Computed values

Formula & System & Functional & Remark & Highest filled level relative to the polar Pca21 phase's (aligned at the anions) [eV] & Lowest empty level relative to the polar Pca21 phase's (aligned at the anions) [eV] \\
\hline
orthorhombic antipolar ZrO$_2$ (space group No. 61, Pbca) containing manganese on 9.38% of its cation sites and charge-balancing oxygen vacancies on 4.69% of its O sites & fully relaxed, single Zr$_{29}$Mn$_3$O$_{61}$ SQS & HSE06 on r2SCAN+rVV10 geometries & not checked against measurements; a more distorted form of the stress-free polar phase is lower & 0.10 & 0.10 \\
HfO$_2$:Ce (antipolar Pbca, 12.5% of cation sites, adjacent cation planes ⊥ polar-phase b filled sequentially) & no external stress, supercell composition Hf$_{28}$Ce$_4$O$_{64}$ & HSE06 on r2SCAN+rVV10 geometries & not checked against measurements & -0.11 & 0.00 \\
orthorhombic antipolar HfO$_2$ (space group No. 61, Pbca) containing magnesium on 3.12% of its cation sites and charge-balancing oxygen vacancies on 1.56% of its O sites & fully relaxed, single Hf$_{31}$MgO$_{63}$ SQS & HSE06 on r2SCAN+rVV10 geometries & not checked against measurements & -0.09 & 0.02 \\
P21/c Hf$_{0.5}$Zr$_{0.5}$O$_2$ with 3.12% of the cations replaced by Al and 3.12% by Ta & fully relaxed, single Hf$_{15}$Zr$_{15}$AlTaO$_{64}$ SQS & HSE06 on r2SCAN+rVV10 geometries & not checked against measurements & 0.00 & -0.08 \\
non-polar orthorhombic (Pbcn) HfO2 with La on 3.12% of the cation sites, Sc on 3.12% of the cation sites and compensating vacancies on 1.56% of the O sites & stress-free, one quasi-random Hf30LaScO63 cell & HSE06 on r2SCAN+rVV10 geometries & not checked against measurements & -0.30 & -0.14 \\
antipolar orthorhombic (Pbca) Hf0.5Zr0.5O2 with Y on 12.5% of the cation sites and Nb on 12.5% of the cation sites & stress-free, one quasi-random Hf12Zr12Y4Nb4O64 cell & HSE06 on r2SCAN+rVV10 geometries & not checked against measurements & -0.06 & -0.15 \\
tetragonal (P42/nmc) ZrO2 with Zn on 9.38% of the cation sites and compensating vacancies on 4.69% of the O sites & stress-free, one quasi-random Zr29Zn3O61 cell & HSE06 on r2SCAN+rVV10 geometries & not checked against measurements; the tetragonal cell is distorted, and is tetragonal only on average & 0.07 & 0.16 \\
tetragonal (P42/nmc) ZrO2 with Y on 12.5% of the cation sites and Ta on 12.5% of the cation sites & stress-free, one quasi-random Zr24Y4Ta4O64 cell & HSE06 on r2SCAN+rVV10 geometries & not checked against measurements & -0.12 & 0.08 \\
Sc,Nb:Hf$_{0.5}$Zr$_{0.5}$O$_2$, orthorhombic Pbcn, 12.5% Sc + 12.5% Nb on cation sites & fully relaxed, single Hf$_{12}$Zr$_{12}$Sc$_4$Nb$_4$O$_{64}$ SQS & HSE06 on r2SCAN+rVV10 geometries & not checked against measurements & -0.36 & 0.25 \\
non-polar orthorhombic (Pbcn) Hf0.5Zr0.5O2 with Lu on 6.25% of the cation sites and compensating vacancies on 1.56% of the O sites & stress-free, one quasi-random Hf15Zr15Lu2O63 cell & HSE06 on r2SCAN+rVV10 geometries & not checked against measurements & -0.32 & -0.13 \\
P42/nmc Hf$_{0.5}$Zr$_{0.5}$O$_2$ containing 12.5 cation% Mo and compensating cation vacancies on 6.25% of the cation sites & fully relaxed, single Zr$_{14}$Hf$_{12}$Mo$_4$O$_{64}$ SQS & HSE06 on r2SCAN+rVV10 geometries & not checked against measurements; the tetragonal cell is distorted, and is tetragonal only on average & -0.11 & 0.18 \\
(La,Al):HfO$_2$, tetragonal P42/nmc, 3.12% La plus 3.12% Al cation-site substitution with compensating vacancies on 1.56% of O sites & fully relaxed, single Hf$_{30}$LaAlO$_{63}$ SQS & HSE06 on r2SCAN+rVV10 geometries & not checked against measurements; the tetragonal cell is distorted, and is tetragonal only on average & -0.03 & 0.72 \\